Simulation summary

According to DFT (r2SCAN), H migration by the interstitial mechanism in RhSi [Pnma] (remark: not checked against measurements) has a 3D migration energy barrier E_m without zero-point correction of 0.46 eV and a ZPE-corrected migration barrier for 3D diffusion of 0.47 eV.